Calculations on the (1 0 0) RhAs3 surface (space group Im-3) (slab: large) with the study of adsorption in HSE06 (starting from r²SCAN's structures) yield an E_ads(C) from HSE06 of 3.57 eV.